[r2SCAN] Y4ZnC2Bi [No. 187]: Zn local moment = 0.20 μB
[r2SCAN] Zr6GaBi [No. 200]: Zr local moment = 0.15 μB
[r²SCAN+U] FePuF6 [No. 2]: Fe local moment = 3.72 μB, Pu local moment = -3.80 μB
[r2SCAN] CrRh3Ir2 [No. 11]: Cr local moment = 2.44 μB
[r2SCAN] TiNb6Rh [No. 65]: Ti local moment = 0.36 μB
[r2SCAN] CrFe14Co [No. 65]: Cr local moment = -2.71 μB, Co local moment = 1.89 μB
[r2SCAN] TiPdCuAu [No. 119]: Ti local moment = 0.46 μB, Cu local moment = 0.04 μB
[r²SCAN+rVV10] Ba2AgZnN [No. 11]: N local moment = 0.04 μB
[r²SCAN+U] SrMnF6 [No. 166]: Mn local moment = 2.49 μB
[r²SCAN+U] Fe2Ti3V(PO4)6 [No. 1]: V local moment = -1.51 μB
[r²SCAN+rVV10] K4PaPu3Te8 [No. 166]: Pa local moment = 1.16 μB, Pu local moment = 5.16 μB
[r2SCAN] Ti3Fe2Ni [P4/mmm]: Fe local moment = 1.54 μB, Ni local moment = 0.24 μB
[r²SCAN+U] LiMnF4 [No. 109]: Mn local moment = 3.29 μB
[r2SCAN] CaEu2Al2Ge4 [C2/m]: Eu local moment = 6.80 μB
[r²SCAN+U] Ce2PuO4Te [No. 123]: Ce local moment = 0.80 μB, Pu local moment = 3.97 μB, O local moment = -0.04 μB
[r2SCAN] Sc6CoP2 [No. 189]: Co local moment = 0.84 μB